Calculated properties

Task: estimate the HSEsol result for Mg11Cd6Zn12SnSe30 (P1, no. 1).
Answer: computed VBM–CBM gap 1.35 eV